{"compound": "ReP2", "space_group": "Pnnm", "method": "GGA-PBE", "density [g/cm³]": 8.93, "energy above competing phases [meV/atom]": 74, "cohesive energy [eV/atom]": 5.25, "states at Fermi level [per eV per atom]": 0.45, "lab value": "ReP2 (cubic): density = 8.83 g/cm³"}
{"compound": "NiSb2O6", "space_group": "P42/mnm", "method": "r²SCAN", "density [g/cm³]": 6.60, "cohesive energy [eV/atom]": 4.49}
{"compound": "Li2MoCl4", "space_group": "P4/mcc", "method": "r²SCAN+U+rVV10", "density [g/cm³]": 2.62}
{"compound": "AgMoO2F4", "space_group": "P1", "method": "r²SCAN+U", "density [g/cm³]": 4.44, "energy above competing phases [meV/atom]": 0}
{"compound": "RbWMo2S3", "space_group": "P21/m", "method": "r²SCAN+rVV10", "density [g/cm³]": 6.04, "energy above competing phases [meV/atom]": 20, "cohesive energy [eV/atom]": 5.22, "states at Fermi level [per eV per atom]": 0.03}
{"compound": "Fe2TiCl6", "space_group": "C2/m", "method": "r²SCAN+U+rVV10", "density [g/cm³]": 3.13, "energy above competing phases [meV/atom]": 11}
{"compound": "B2O3", "space_group": "Cc", "method": "r²SCAN+rVV10", "density [g/cm³]": 2.38, "energy above competing phases [meV/atom]": 50, "cohesive energy [eV/atom]": 6.76, "lab value": "B2O3 (amorphous, vitreous): density = 1.8766 g/cm³ (273 K); B2O3 (hexagonal, P3121): cohesive energy = 6.4718 eV per atom (0 K)"}
{"compound": "ZrCo2Si4", "space_group": "Cmcm", "method": "GGA-PBE", "density [g/cm³]": 5.48, "energy above competing phases [meV/atom]": 47, "cohesive energy [eV/atom]": 5.53, "states at Fermi level [per eV per atom]": 0.38}
{"compound": "Ca2BrCl3", "space_group": "P21/m", "method": "r²SCAN+rVV10", "density [g/cm³]": 3.16, "cohesive energy [eV/atom]": 4.29}
{"compound": "Ac3Pd4Bi", "space_group": "Pmmm", "method": "r²SCAN", "density [g/cm³]": 10.20, "cohesive energy [eV/atom]": 4.56, "states at Fermi level [per eV per atom]": 0.487}
{"compound": "NSF3", "space_group": "Pnma", "method": "r²SCAN+D4", "density [g/cm³]": 2.32, "energy above competing phases [meV/atom]": 435}
{"compound": "Cr3Te2Se2", "space_group": "C2/m", "method": "GGA-PBE", "density [g/cm³]": 6.34, "energy above competing phases [meV/atom]": 7, "cohesive energy [eV/atom]": 3.54, "states at Fermi level [per eV per atom]": 0.58}
{"compound": "Rb2NiMn2O6", "space_group": "C2/m", "method": "r²SCAN", "density [g/cm³]": 4.98, "cohesive energy [eV/atom]": 4.51}
{"compound": "Re11Pd2Al7", "space_group": "P4/mmm", "method": "GGA-PBE", "density [g/cm³]": 14.08, "states at Fermi level [per eV per atom]": 0.49}
{"compound": "Cs2CuVS4", "space_group": "Fddd", "method": "GGA-PBE", "density [g/cm³]": 3.45, "cohesive energy [eV/atom]": 3.89}
{"compound": "tetragonal K2SnCl6", "method": "GGA-PBE", "density [g/cm³]": 2.49, "energy above competing phases [meV/atom]": 6, "cohesive energy [eV/atom]": 3.00, "lab value": "K2SnCl6 (cubic, Fm-3m): density = 2.71 g/cm³"}
{"compound": "KNa2Cu3Te3", "space_group": "P-6m2", "method": "r²SCAN", "density [g/cm³]": 4.78, "energy above competing phases [meV/atom]": 22, "cohesive energy [eV/atom]": 3.02}
{"compound": "Cs3SrBr5", "space_group": "C2/c", "method": "r²SCAN+rVV10", "density [g/cm³]": 3.89, "energy above competing phases [meV/atom]": 22, "cohesive energy [eV/atom]": 3.46}
{"compound": "Cu2SiSe3", "space_group": "Imm2", "method": "r²SCAN", "density [g/cm³]": 5.25, "energy above competing phases [meV/atom]": 25, "cohesive energy [eV/atom]": 3.69, "states at Fermi level [per eV per atom]": 0.06, "lab value": "Cu2SiSe3 (β, monoclinic, Cc): density = 5.237 g/cm³ (X-ray density)"}
{"compound": "LaBSe3", "space_group": "Pna21", "method": "GGA-PBE", "density [g/cm³]": 5.24, "energy above competing phases [meV/atom]": 35, "cohesive energy [eV/atom]": 4.74}
{"compound": "NiFe2O2F4", "space_group": "C2/m", "method": "GGA-PBE", "density [g/cm³]": 4.57, "energy above competing phases [meV/atom]": 119, "cohesive energy [eV/atom]": 4.44}
{"compound": "CsTlO2", "space_group": "C2/c", "method": "r²SCAN", "density [g/cm³]": 6.90, "energy above competing phases [meV/atom]": -15, "cohesive energy [eV/atom]": 3.19}
{"compound": "Mn2P", "space_group": "P-62m", "method": "GGA-PBEsol", "density [g/cm³]": 7.05, "states at Fermi level [per eV per atom]": 0.71, "lab value": "density = 6.32 g/cm³ (Fe2P type)"}
{"compound": "TaI4", "space_group": "Cmc21", "method": "r²SCAN+rVV10", "density [g/cm³]": 6.34, "energy above competing phases [meV/atom]": 8, "cohesive energy [eV/atom]": 3.36}
{"compound": "TlAuS2", "space_group": "Pnnm", "method": "r²SCAN", "density [g/cm³]": 7.28, "energy above competing phases [meV/atom]": 28, "cohesive energy [eV/atom]": 3.09}
{"compound": "Be3BrF5", "space_group": "C2", "method": "r²SCAN", "density [g/cm³]": 2.43, "energy above competing phases [meV/atom]": 26}
{"compound": "Mg13Ni2Sn2", "space_group": "Immm", "method": "r²SCAN", "density [g/cm³]": 3.13, "energy above competing phases [meV/atom]": 68, "cohesive energy [eV/atom]": 2.31, "states at Fermi level [per eV per atom]": 0.38}
{"compound": "TmMg5In3", "space_group": "Amm2", "method": "r²SCAN", "density [g/cm³]": 5.01, "states at Fermi level [per eV per atom]": 0.374}
{"compound": "NiMnVO5", "space_group": "C2/c", "method": "r²SCAN+U", "density [g/cm³]": 4.30}
{"compound": "Na3VCl6", "space_group": "P21/c", "method": "r²SCAN", "density [g/cm³]": 2.46, "energy above competing phases [meV/atom]": 8, "cohesive energy [eV/atom]": 3.47}
{"compound": "K2WO4", "space_group": "C2/m", "method": "GGA-PBE", "density [g/cm³]": 4.00, "energy above competing phases [meV/atom]": -130, "cohesive energy [eV/atom]": 5.46, "lab value": "density = 4.208 g/cm³ (monoclinic)"}
{"compound": "Mg2BeF6", "space_group": "P21", "method": "GGA-PBE", "density [g/cm³]": 2.83, "energy above competing phases [meV/atom]": 49, "cohesive energy [eV/atom]": 4.90}